According to PET-OMAD, anharmonic (SCPH), on a structure that the potential relaxed and DFT didn't, LiAgTe in Pnma (temperature: 600) has a static ω_min in the supercell (SCPH, ML potential, T = 600 K) of 18 cm^-1, a lowest cell-doubling ω_static (SCPH, 600 K, MLIP) of 18 cm^-1, a static frequency of the lowest Γ-point optical phonon at 600 K from SCPH with a machine-learned potential of 19 cm^-1, an anharmonicity metric σ_A (MLFF-based SCPH, T = 600 K) of 0.55, an equilibrium volume at 600 K (SCPH, MLIP) of 22.79 Å3/atom and a SCPH phonon free energy at 600 K using a machine learning interatomic potential of -212.0 meV per atom.

According to PET-OMat, anharmonic (SCPH), on a structure that the potential relaxed and DFT didn't, AgPb3SbTe5 in R3m (temperature: 600) has a static ω_min in the supercell (SCPH, ML potential, T = 600 K) of -3 cm^-1, a lowest cell-doubling ω_static (SCPH, 600 K, MLIP) of -3 cm^-1, a static frequency of the lowest Γ-point optical phonon at 600 K from SCPH with a machine-learned potential of 18 cm^-1, a lowest static optical phonon frequency at Γ, if that mode is polar (SCPH, ML potential, 600 K) of 18 cm^-1, an anharmonicity metric σ_A (MLFF-based SCPH, T = 600 K) of 0.59 and an equilibrium volume at 600 K (SCPH, MLIP) of 34.34 Å3/atom.

At the PET-OMat, anharmonic (SCPH), on a structure that the potential relaxed and DFT didn't level, Na2PtAs2 in Cmcm (temperature: 600) shows a static ω_min in the supercell (SCPH, ML potential, T = 600 K) of 17 cm^-1, a lowest cell-doubling ω_static (SCPH, 600 K, MLIP) of 20 cm^-1, a static frequency of the lowest Γ-point optical phonon at 600 K from SCPH with a machine-learned potential of 35 cm^-1, a SCPH anharmonicity parameter σ at T = 600 K with quantum nuclear motion, using a machine-learning interatomic potential of 0.46, an equilibrium volume at 600 K (SCPH, MLIP) of 24.05 Å3/atom and a SCPH phonon free energy at 600 K using a machine learning interatomic potential of -211.2 meV per atom.

At the PET-OMAD, anharmonic (SCPH), on a structure that the potential relaxed and DFT didn't level, AgPb3BiTe5 in R3m (temperature: 600) shows a static ω_min in the supercell (SCPH, ML potential, T = 600 K) of 9 cm^-1, a lowest cell-doubling ω_static (SCPH, 600 K, MLIP) of 9 cm^-1, a static frequency of the lowest Γ-point optical phonon at 600 K from SCPH with a machine-learned potential of 24 cm^-1, a lowest static optical phonon frequency at Γ, if that mode is polar (SCPH, ML potential, 600 K) of 24 cm^-1, an anharmonicity metric σ_A (MLFF-based SCPH, T = 600 K) of 0.52 and an equilibrium volume at 600 K (SCPH, MLIP) of 32.47 Å3/atom.

According to PET-MAD, anharmonic (SCPH), on a structure that the potential relaxed and DFT didn't, Cs2SnSb2 in Ibam (temperature: 600) has a static ω_min in the supercell (SCPH, ML potential, T = 600 K) of 5 cm^-1, a lowest cell-doubling ω_static (SCPH, 600 K, MLIP) of 8 cm^-1, a static frequency of the lowest Γ-point optical phonon at 600 K from SCPH with a machine-learned potential of 34 cm^-1, an anharmonicity metric σ_A (MLFF-based SCPH, T = 600 K) of 0.35, an equilibrium volume at 600 K (SCPH, MLIP) of 49.97 Å3/atom and a SCPH phonon free energy at 600 K using a machine learning interatomic potential of -285.9 meV per atom.